Calculated properties

## V_Si near the interface of SiO2 on the 4H polytype of SiC, (1-100) face, 2.1 Å into the 4H-SiC from interface 2, at a site bonded to 4 C
hybrid DFT (HSE06) results
remark: one site in one model
M_tot (spin) for charge state -2: 2 μB
R_min(C-C) across the vacancy (charge -2): 3.22 angstrom
Hirshfeld spin on the main spin-bearing atom, C, q = -2: 0.56 μB